Within DD-PBE0 on HSE06 geometries, S on C's site next to interstitial O in 4H-SiC (P63mc) (4H polytype, charge +1, spin 1/2, on the quasi-cubic site of C, about C1 symmetry) (remark: this charge is never the stable one) is found to have a net spin on all the C atoms of 0.77 electrons, a net spin on all the O atoms of 0.12 electrons, a net spin on all the S atoms of 0.00 electrons and a net spin on all the Si atoms of 0.11 electrons.